Calculated properties

When an S atom (in a molecule with no bond to the surface; bonded to 3 O and C) of intact adsorbed MeSO3H on α-cristobalite SiO2(101) with 2.4 OSiMe3 and 2.4 OH per nm² (coverage 0.61 per nm²) is calculated with HSE06 ΔSCF on r2SCAN+rVV10 geometries (remark: its lab check passed, but had no case like this; one of several forms of this termination), the S 2p3/2 BE (vs. E_vac of the adsorbate-free surface, one-point calibration to experiment) is 173.92 eV. We ran r2SCAN ΔSCF on r2SCAN+rVV10 geometries on an S atom (bonded to H and C, and to 2 Pd of the surface) of intact adsorbed EtSH on Pd(111) (clean surface) (surface coverage 0.95 nm⁻²) (remark: its lab check passed, but had no case like this) and found that its S 2p3/2 binding energy (referenced to the Fermi level, calibrated to one measured line) is 163.68 eV. We ran r2SCAN ΔSCF on r2SCAN+rVV10 geometries on an S atom (in SH; bonded to H, and to Al of the surface; accepting an H bond from O) of reacted H2S (split into SH (on Al) and H (on O)) on hydroxylated α-Al2O3(1-102), with 4.1 terminal OH and 4.1 bridging OH per nm² (coverage 0.82 per nm²) (remark: its lab check passed, but had no case like this; other products may be lower) and found that its S 2p3/2 BE (vs. E_vac of the adsorbate-free surface, one-point calibration to experiment) is 166.68 eV. We ran r2SCAN ΔSCF on r2SCAN+rVV10 geometries on an S atom (in C2H6S; bonded to H and C, and to Zn of the surface; donating an H bond to S) of reacted EtSH (bonded to the surface, from which H2S came loose) on zinc-blende ZnS(110) with 1 H2S per top Zn (⅓ dissociated into SH and H) (surface coverage 0.82 nm⁻²) (remark: its lab check passed, but had no case like this; the surface is metastable, as it has a lower form; other products may be lower) and found that its S 2p3/2 BE (vs. E_vac of the adsorbate-free surface, one-point calibration to experiment) is 168.29 eV, its sulfur 2p3/2 core-electron binding energy shift (ΔCEBE) from the same level in the substrate is 1.92 eV, its initial-state contribution to the S 2p3/2 core-level shift relative to the substrate peak is 1.07 eV and its final-state contribution to the S 2p3/2 core-level shift relative to the substrate peak is 0.85 eV. We ran PBEsol ΔSCF on r2SCAN+rVV10 geometries on an S atom (in O2S; bonded to 2 O) of reacted SO2 (inserted into a surface Si-Si bond) on (OH + H)/Si(100)-(2×1) (one pair per dimer, all OH on one side of the row) (surface coverage 0.85 nm⁻²) (remark: its lab check passed, but had no case like this; the surface is metastable, as it has a lower form; other products may be lower; less sure, as electrons probably drifted into a level that the hole pulls down) and found that its S 2p3/2 BE (vs. E_vac of the adsorbate-free surface, one-point calibration to experiment) is 169.22 eV. We ran PBEsol ΔSCF on r2SCAN+rVV10 geometries on an S atom (bonded to H and C, and to Ti of the surface) of intact adsorbed HexSH on hydroxylated anatase TiO2(001) surface (4.7 terminal OH/nm²) (surface coverage 0.78 nm⁻²) (remark: its lab check passed, but had no case like this; the real surface's full reconstruction is left out) and found that its S 2p3/2 BE (vs. E_vac of the adsorbate-free surface, one-point calibration to experiment) is 168.92 eV. We ran r2SCAN ΔSCF on r2SCAN+rVV10 geometries on an S atom (bonded to H and C, and to Cu of the surface) of intact adsorbed HexSH on bare Cu(111) (coverage 0.67 per nm²) (remark: its lab check passed, but had no case like this) and found that its S 2p3/2 binding energy (referenced to the Fermi level, calibrated to one measured line) is 163.61 eV. We ran HSE06 ΔSCF on r2SCAN+rVV10 geometries on an S atom (bonded to 2 H, and to Al of the surface; donating 2 H bonds to F) of intact adsorbed H2S on AlN(0001) with 0.75 F per top-layer Al atom (surface coverage 1.00 nm⁻²) (remark: its lab check passed, but had no case like this; the slab has an unscreened polarization field; the slab's own field lowers the top's lines by roughly 0.55 eV against the substrate's; a bond of the surface opens) and found that its S 2p3/2 BE (vs. E_vac of the adsorbate-free surface, one-point calibration to experiment) is 170.23 eV.